## trigonal Ac3Al2RhO9 (#164)
r²SCAN shifted to the HSE06 gap results
direct absorption edge (α = 1 μm⁻¹): 3.83 eV
calculated absorption onset energy minus bandgap: 0.16 eV
direct absorption edge (α = 10 μm⁻¹): 5.71 eV
α at 589 nm (direct transitions only): 0.00 per μm
ideal PCE at 0.5 μm absorber thickness (direct transitions only): 0.3 %

## tetragonal calcium fluoroberyllate (#88)
r2SCAN results
formation energy per atom: -3.9 eV/atom

## Mg2NiO3 (C2/m)
r²SCAN+U results
hole eff. mass (a direction): 3.5 m_e
hole effective mass along the b axis: 3.7 m_e

## cubic LaRuF6 (#225)
r2SCAN results
distance to the convex hull: 116 meV per atom
E_coh: 5.00 eV/atom
calculated density: 3.65 g/cm³